DFT results

Q: What does DFT-r2SCAN give for a (11-20)-oriented surface of Mn2Nb Laves phase?
A: The E_vac − E_F is 4.13 eV.

Q: What does DFT-r2SCAN give for a (114)-oriented surface of tetragonal Al2CuMn (space group I4/mmm)?
A: The E_vac − E_F is 4.14 eV.

Task: estimate the DFT-PBEsol result for a (013)-oriented surface of orthorhombic CuCoMnGe2 (space group Pmma).
Answer: E_vac − E_F 4.75 eV

Q: What does DFT-r2SCAN give for a (010)-oriented surface of orthorhombic VHoB4 (space group Pbam)?
A: The E_vac − E_F is 4.28 eV.

Q: What does DFT-r2SCAN give for a (110)-oriented surface of orthorhombic NiGdSi2 (space group Cmcm)?
A: The E_vac − E_F is 3.17 eV.

Task: estimate the DFT-r2SCAN result for a (310)-oriented surface of tetragonal NiHf2 (space group I4/mcm) (no spin).
Answer: E_vac − E_F 3.76 eV

Task: estimate the DFT-r2SCAN result for a (111)-oriented surface of tetragonal CuNi3 (space group I4/mmm).
Answer: E_vac − E_F 4.60 eV

Task: estimate the r²SCAN+rVV10 result for a (001)-oriented surface of tetragonal Nb3Te2 (space group I4/mmm).
Answer: E_vac − E_F 3.90 eV

Q: What does DFT-r2SCAN give for a (111)-oriented surface of tetragonal ThB2C2 (space group P4/mbm)?
A: The E_vac − E_F is 2.85 eV.

Q: What does DFT-r2SCAN give for the (001) surface of Pt2Si (space group I4/mmm)?
A: The E_vac − E_F is 5.07 eV.
In the lab, Pt2Si (I4/mmm) shows a work function of 5.6 eV (approximate mid-value of reported values).

Task: estimate the DFT-r2SCAN result for the (100) surface of AuBe5-type ZrNi5 (space group F-43m).
Answer: E_vac − E_F 4.70 eV

Q: What does DFT-r2SCAN give for a (20-1)-oriented surface of monoclinic PtSm2Ge2 (space group C2/m)?
A: The E_vac − E_F is 2.92 eV.

Task: estimate the DFT-r2SCAN result for the (111) surface of C54 TiGe2 (space group Fddd).
Answer: E_vac − E_F 4.42 eV

Task: estimate the DFT-r2SCAN result for the (211) surface of Fe8Co (space group I4/mmm).
Answer: E_vac − E_F 4.25 eV

Task: estimate the DFT-r2SCAN result for a (151)-oriented surface of orthorhombic Ga2CuTi3 (space group Cmmm).
Answer: E_vac − E_F 4.08 eV

Q: What does DFT-r2SCAN give for a (10-1)-oriented surface of monoclinic Zr2S3 (space group C2/m)?
A: The E_vac − E_F is 4.01 eV.

Task: estimate the DFT-r2SCAN result for a (11-1)-oriented surface of monoclinic GaCo2Fe8 (space group C2/m).
Answer: E_vac − E_F 3.86 eV

Task: estimate the DFT-r2SCAN result for a (10-10)-oriented surface of hexagonal AlFeMn (space group P63/mmc).
Answer: E_vac − E_F 3.63 eV

Task: estimate the DFT-r2SCAN result for the (110) surface of ThRu2 (space group Fd-3m).
Answer: E_vac − E_F 3.56 eV

Q: What does DFT-r2SCAN give for a (0001)-oriented surface of hexagonal Ti2MgB6 (space group P6/mmm)?
A: The E_vac − E_F is 3.42 eV.

Task: estimate the DFT-r2SCAN result for a (110)-oriented surface of cubic Zn3Ta (space group Pm-3m).
Answer: E_vac − E_F 4.20 eV

Task: estimate the DFT-r2SCAN result for a (110)-oriented surface of cubic GaIrTi6 (space group Pm-3).
Answer: E_vac − E_F 3.36 eV

Q: What does DFT-r2SCAN give for a (131)-oriented surface of orthorhombic Mo5B6 (space group Cmmm)?
A: The E_vac − E_F is 4.78 eV.

Q: What does DFT-r2SCAN give for a (211)-oriented surface of tetragonal Pt8Ni (space group I4/mmm)?
A: The E_vac − E_F is 5.16 eV.

Task: estimate the r²SCAN+rVV10 result for a (010)-oriented surface of orthorhombic ScGeSe3 (space group Cmc21).
Answer: E_vac − E_F 5.76 eV

Q: What does DFT-PBEsol give for a (110)-oriented surface of tetragonal TaZrN (space group P4/nmm)?
A: The E_vac − E_F is 3.84 eV.

Task: estimate the DFT-r2SCAN result for a (001)-oriented surface of orthorhombic GaFe2Y (space group Pmma).
Answer: E_vac − E_F 3.44 eV

Q: What does DFT-r2SCAN give for a (001)-oriented surface of orthorhombic Pt2NiTa (space group Pmmn) (no spin)?
A: The E_vac − E_F is 5.08 eV.

Task: estimate the r²SCAN+rVV10 result for a (111)-oriented surface of tetragonal BiSnLa (space group P4/nmm).
Answer: E_vac − E_F 3.85 eV

Q: What does DFT-r2SCAN give for the (110) surface of La6FeTl2 (space group C2/m) (no spin)?
A: The E_vac − E_F is 2.82 eV.

Task: estimate the DFT-r2SCAN result for a (101)-oriented surface of orthorhombic IrMn5 (space group Cmmm).
Answer: E_vac − E_F 3.91 eV

Q: What does r²SCAN+rVV10 give for a (101)-oriented surface of orthorhombic TaZrP (space group Pnma)?
A: The E_vac − E_F is 3.74 eV.